formula, system, functional, remark, result
"TiN(111) ending in a complete oxygen layer at the would-be nitrogen sites, with every third O atom bonded to H", "reaction O-H* + Ru(tmm)(CO)3 → O-Ru(CO)3(tmm·H)* (Ru(tmm)(CO)3 = tricarbonyl(trimethylenemethane)ruthenium) at a full inhibitor layer of 3-hexyne (bound by hexyne + H* → C6H11*; 3.1 per nm²), 1.62 nm² cell", optB88-vdW//r²SCAN+rVV10, "not checked against measurements; a structure isn't fully relaxed; from a constrained structure, not a true saddle; other bonds change too", "transition-state energy (relative to the separated reactants) 2.78 eV; activation barrier (from the adsorbed state) 3.32 eV; shift of the transition-state energy by the inhibitor (inhibited less uninhibited surface, each at its best site) 2.15 eV"
a-HfO₂ slab with 6.7 surface OH per nm², "reaction [C5H7O2]* + Hf(MeCp)2Me2 → Me* + [C5H7O2]Hf(MeCp)2Me* (Hf(MeCp)2Me2 = dimethylbis(methylcyclopentadienyl)hafnium) at a full inhibitor layer of acetylacetone (enol) (bound by Hacac + OH* → C5H7O2* + H2O; 3.3 per nm²), 1.19 nm² cell", r²SCAN+rVV10, "not checked against measurements; from a constrained structure, not a true saddle; one patch of a glass that a learned potential made", transition-state energy (relative to the separated reactants) 2.22 eV; activation barrier (from the adsorbed state) 2.92 eV
amorphous SiO2 with 4.1 OH per nm², "reaction [C8H17O3P]H* + HfCl4 → [C8H17O3P]HfCl3* + HCl at a full inhibitor layer of octylphosphonic acid (bound by OctPO3H2 + OH* → PC8H18O3* + H2O; 4.1 per nm²), less one molecule per cell,, 1.45 nm² cell", optB88-vdW//r²SCAN+rVV10, "not checked against measurements; a higher saddle may lie on the way; from a constrained structure, not a true saddle; one patch of a glass that a learned potential made; the products lie above the transition state; the reference layer relaxed to a lower form; the slab has a lower form", transition-state energy (relative to the separated reactants) -0.36 eV
wurtzite CoO(0001) with 5.7 bridging OH per nm² (a model of cobalt's native oxide), "reaction O-H* + Ru(tmm)(CO)3 → O-Ru(CO)3(tmm·H)* (Ru(tmm)(CO)3 = tricarbonyl(trimethylenemethane)ruthenium) at a full inhibitor layer of 3-hexyne (bound by hexyne + H* → C6H11*; 2.8 per nm²), less one molecule per cell,, 1.40 nm² cell", HSE06-D3(BJ)//r²SCAN+rVV10, not checked against measurements, "transition-state energy (relative to the separated reactants) 0.93 eV; activation barrier (from the adsorbed state) 1.61 eV; shift of the transition-state energy by the inhibitor (inhibited less uninhibited surface, each at its best site) 0.56 eV; reaction energy (from the separated reactants to the adsorbed products) 0.45 eV"
clean tungsten (110) surface, "reaction [C6H5O]* + MoCl5 → Cl* + [C6H5O]MoCl4* at a full inhibitor layer of phenol (bound by phenol → C6H5O* + ½ H2; 2.7 per nm²), 1.48 nm² cell", optB88-vdW//r²SCAN+rVV10, not checked against measurements, transition-state energy (relative to the separated reactants) -1.97 eV; reaction energy (from the separated reactants to the adsorbed products) -3.38 eV
bare Ru(0001), "reaction CoCp2 → Co(C5H5)* + C5H5* (CoCp2 = bis(cyclopentadienyl)cobalt) at a full inhibitor layer of acetic acid (bound by AcOH → C2H3O2* + ½ H2; 7.6 per nm²), 1.57 nm² cell", r²SCAN+rVV10, "not checked against measurements; an inhibitor lifts off the surface, over an unknown barrier; from a constrained structure, not a true saddle; includes a rearrangement of the surface; the inhibitors move aside, over an unknown barrier", "transition-state energy (relative to the separated reactants) 4.53 eV; activation barrier (from the adsorbed state) 4.89 eV; shift of the transition-state energy by the inhibitor (inhibited less uninhibited surface, each at its best site) 6.08 eV"
bare Cu(111), "reaction [C7H7N]H* + Ru(EtCp)2 → [C7H7N]Ru(EtCp)* + EtCpH (Ru(EtCp)2 = bis(ethylcyclopentadienyl)ruthenium) at a full inhibitor layer of p-toluidine (bound by toluidine → C7H8N* + ½ H2; 4.0 per nm²), less one molecule per cell,, 1.48 nm² cell", rev-vdW-DF2//r²SCAN+rVV10, not checked against measurements; a lower path may exist; a spectator ligand has slipped on or left its metal, transition-state energy (relative to the separated reactants) 1.77 eV; activation barrier (from the adsorbed state) 2.49 eV
clean molybdenum (110) surface, "reaction MoCl5 → MoCl4* + Cl* at a full inhibitor layer of 1,3-diisopropylimidazol-2-ylidene (bound by IiPr → C9H15N2* + ½ H2; 2.0 per nm²), 1.54 nm² cell", rev-vdW-DF2//r²SCAN+rVV10, "not checked against measurements; from a constrained structure, not a true saddle; the reference layer relaxed to a lower form", transition-state energy (relative to the separated reactants) -1.87 eV
"bare cubic TaN(100), distorted", "reaction Ta(NMe2)5 → Ta(NMe2)4* + NMe2* (Ta(NMe2)5 = pentakis(dimethylamido)tantalum) at a full inhibitor layer of aniline (bound by aniline → C6H6N* + ½ H2; 3.9 per nm²), 1.54 nm² cell", optB88-vdW//r²SCAN+rVV10, "not checked against measurements; a structure isn't fully relaxed; from a constrained structure, not a true saddle; its electronic state is in doubt; the ideal slab's distortion is peculiar to this cell", "transition-state energy (relative to the separated reactants) 5.74 eV; activation barrier (from the adsorbed state) 6.65 eV; shift of the transition-state energy by the inhibitor (inhibited less uninhibited surface, each at its best site) 8.08 eV"
"amorphous MoO3 with 4.1 OH per nm² (a model of molybdenum's native oxide), carrying the product of Ru(PhEt)(Et-chd) → Ru(PhEt)* + Et-chd", "reaction Ru(PhEt)* + H2 → RuH(PhEt)* + H* (with that H on an atom that held the fragment), 1.46 nm² cell", optB88-vdW//r²SCAN+rVV10, "not checked against measurements; a lower path may exist; from a constrained structure, not a true saddle; one patch of a glass that a learned potential made; the precursor's own reaction is doubtful", transition-state energy (relative to the separated reactants) 0.92 eV
clean cobalt (0001) surface, "reaction MoCl5 → MoCl4* + Cl* at a full inhibitor layer of butanethiol (bound by BuSH → C4H9S* + ½ H2; 6.1 per nm²), 1.47 nm² cell", rev-vdW-DF2//r²SCAN+rVV10, "not checked against measurements; a surface atom is drawn up, over an unknown barrier; from a constrained structure, not a true saddle", transition-state energy (relative to the separated reactants) 2.34 eV